Simulation summary

At the PBE+D3(BJ) level, a two-dimensional crystal of monoclinic Bi₂Sb₂As₃Br₃ (#8) (2 layers) (remark: doubtful) shows a vacuum work function of 5.27 eV.
At the PBE level, a Cl(Se) center in a sheet of germanium selenide (under -1% of biaxial strain in its plane, 1 in 16) (remark: doubtful) shows a vacuum work function of 4.01 eV.
At the PBEsol level, the (100) face of orthorhombic cobalt monoboride (#62) (7.6 Å film) shows a vacuum work function of 4.43 eV.
At the PBEsol level, the (11-20) face of rhombohedral Ti₂CN (#166) (4.5 Å film) shows a vacuum work function of 3.90 eV.
According to PBEsol, a (100) surface slab of Ta₃Ga₂ (about 10 Å thick, with Pb for the outermost Ga) has a vacuum work function of 4.18 eV.
According to RPBE, a Sb(Se) center in a sheet of HfSeTe (25% Sb) (remark: doubtful) has a vacuum work function of 5.21 eV.
According to LDA, a (0001) surface slab of TaMo₄ (about 14 Å thick ({111} on the underlying cubic axes), with Re for the outermost Mo) has a vacuum work function of 4.79 eV.
According to LDA, the (10-10) face of hexagonal tantalum nitride (#194) (5.1 Å film) has a vacuum work function of 4.75 eV. Measurements on TaN (phase not stated) find a work function of 4.3 eV (film, approximate, gate metal).